Simulation summary

Calculations on PdPtCuAl in Fmmm, #69 with WC (remark: doubtful: it includes the strain energy of another functional's geometry) yield a mixing energy relative to Pt2CuAl and Pd2CuAl in the Pmmm structure of -13.44 meV/atom.